DFT-PBEsol run on IrCo5Ni4 (P3m1), pressurized to 7.5 GPa finished: electronic density of states near the Fermi level (within about 0.2 eV) = 1.147 states/eV per atom, spin polarisation of the electronic states near the Fermi level = -47.54 %, largest local magnetic moment (spin contribution) = 1.647 Bohr magnetons
DFT-HSE06 run on Nb7Ru (Im-3m) finished: electronic density of states near the Fermi level (within about 0.2 eV) = 0.947 states/eV per atom
DFT-PBEsol run on Cd2HgSeTe2 (Imm2) finished: electronic density of states near the Fermi level (within about 0.2 eV) = 0.440 states/eV per atom
rev-vdW-DF2 run on Sb2AsSe2 (C2/m) finished: electronic density of states near the Fermi level (within about 0.2 eV) = 0.058 states/eV per atom